Simulation summary

bismuth iridate (Bi2Ir2O7) [Imma, no. 74]; r2SCAN, with independent particles; thin-film extinction coefficient (k) at λ = 248 nm 1.39; refractive index n of the film at 248 nm 2.72
MoAs2Te2 [R-3m, no. 166]; r2SCAN+rVV10; magnetization M 0.00 μ_B/atom
ScMnPd2 [P4/mmm, no. 123]; DFT-r2SCAN; ΔE_f -0.70 eV/atom
LiNbGa2 [P4/mmm, no. 123]; DFT-PBEsol; shear modulus 77 GPa; modulus of elasticity 188 GPa
antifluorite Mg2Sn [Fm-3m]; r2SCANh; calculated bandgap energy 0.52 eV [lab value: band gap = 0.33 eV (C1)]
Nb2Mo2C3 [C2/m, no. 12]; DFT-r2SCAN; average volume per atom 12.1 Å^3/atom
GeSiB5 [C2, no. 5], temperature: 300; r2SCAN+rVV10; max. principal κ_L (300 K, BTE, r2SCAN) 76.47 W m⁻¹ K⁻¹; lattice contribution to the thermal conductivity at 300 K (directional average, single isotope per element, r2SCAN + BTE) 78.90 W m⁻¹ K⁻¹; four-phonon scattering rate of heat-carrying phonons normalized to their total rate at 300 K (Boltzmann equation, r2SCAN functional) 1.4 %; phonon mean free path at which the normalized cumulative κ_L reaches 0.5 (BTE with r2SCAN, T = 300 K) 642.4 nm; lattice thermal conductivity along the a axis at 300 K from the Boltzmann transport equation with r2SCAN 68.19 W m⁻¹ K⁻¹; lattice thermal conductivity along the b axis at 300 K (BTE, r2SCAN) 76.47 W m⁻¹ K⁻¹
La2BeO4 [Pnma]; DFT-r2SCAN; B_0 100 GPa
Ca2Cu9Au [Cmmm, no. 65]; phonons alone in r2SCAN, at 300 K; electron λ_mfp (300 K, r2SCAN) 16.5 nm
Re4FeOs3 [P-6m2, no. 187]; DFT-r2SCAN; density 20.28 g/cm3; decomposition energy (negative if stable) 86 meV atom⁻¹; cohesive energy E_c 7.39 eV/atom; total density of states (TDOS) at E_F 0.60 per eV per atom
wurtzite beryllium telluride, carriers: holes; full matrix elements in PBEsol, on HSE06's bands; hole mobility calculated with full matrix elements 800 cm²/Vs
Ca4(O2)F6(11-2) [C2/m, no. 12]; r2SCAN+rVV10; γ_surf 0.63 J/m²
Hf3CuSi3As3 [P4/nmm, no. 129]; DFT-r2SCAN; B_0 134 GPa
trirhenium nonaiodide (ReI3) [R-3m, no. 166], (11-20) face; DFT-r2SCAN; γ_surf 0.01 J/m²
NaAuSn2Cl6 [Pa-3, no. 205]; DFT-r2SCAN; calculated bandgap energy 3.53 eV
Hg3Mo8Se16 [R-3m, no. 166], gap: own, wavelength: 1550, height: 310; r2SCAN+rVV10, with independent particles; n_max at 1550 nm 4.06
PbBi(OH)Te2·2H2O [Cm, no. 8]; optB86b-vdW; density 5.60 g/cm3; decomposition energy (negative if stable) 50 meV atom⁻¹
LuW2C3 [P63/mmc]; DFT-r2SCAN; density 14.17 g/cm3; decomposition energy (negative if stable) 77 meV atom⁻¹; cohesive energy E_c 7.45 eV/atom; total density of states (TDOS) at E_F 0.38 per eV per atom
GaPHI [P3m1, no. 156]; an independent-particle absorption spectrum (r2SCAN+rVV10, shifted to HSE06's gap); calculated absorption onset offset E_onset − E_g 1.35 eV; Δn at 589 nm 0.073; RI at 589 nm 2.55
magnesium metagermanate ilmenite; DFT-r2SCAN; density 4.96 g/cm3; decomposition energy (negative if stable) 9 meV atom⁻¹; cohesive energy E_c 5.16 eV/atom [lab value: density = 4.97 g/cm³ (ilmenite)]
Sr5La19Bi3S29 [P1, no. 1]; Meep, on r2SCAN with the gap of HSE06; extinction ratio of the wire grid at 248 nm 50.4 dB; TM transmittance of the wire-grid polarizer at 248 nm 41 %
Cs2RbCa2VMo2O12 [C2/c]; DFT-r2SCAN; ΔE_f -2.60 eV/atom
Mg3HgSe4 [P-43m]; strained cells' stresses (r2SCAN+rVV10); longitudinal modulus used as AMSET input 72 GPa
Sn4Bi3 [I-43d, no. 220]; r2SCAN+rVV10; shear modulus 10 GPa; modulus of elasticity 29 GPa
BaPd2O3(001) [Cmmm, no. 65]; DFT-r2SCAN; γ_surf 0.44 J/m²
RbCuO [I4/mmm, no. 139]; r2SCAN+U; B_0 31 GPa
Ta2As [Pnnm], (100) surface; r2SCAN+rVV10; γ_surf 1.90 J/m²
Y2VO4(PO4) [I-4m2], temperature: 300; DFT-r2SCAN; lattice thermal conductivity κ_L in the c direction at 300 K from the phonon BTE with the r2SCAN functional 11.36 W m⁻¹ K⁻¹
ZnBe15O16 [P-4m2, no. 115]; DFT-r2SCAN; average volume per atom 7.1 Å^3/atom
TaNbO4 [C2/m, no. 12]; Boltzmann equation in r2SCAN; r2SCAN coherence fraction κ_C/(κ_P + κ_C) at 300 K 2.00 %; max/min LTC anisotropy at 300 K (DFT-r2SCAN + BTE) 1.65; κ_lat along the lowest-conductivity axis (T = 300 K, BTE, r²SCAN) 8.97 W m⁻¹ K⁻¹; average frequency-normalised phonon broadening at 300 K at the r2SCAN level 1.1 %; average κ_L at 300 K (BTE, r2SCAN) 11.29 W m⁻¹ K⁻¹
Cr2AlB2 MAB phase; DFT-r2SCAN; density 5.40 g/cm3; decomposition energy (negative if stable) -12 meV atom⁻¹; cohesive energy E_c 4.98 eV/atom; total density of states (TDOS) at E_F 0.56 per eV per atom
Zr3Ag [P63/mmc]; r2SCAN+rVV10 (remark: the magnetic order is undecided); magnetization M 0.30 μ_B/atom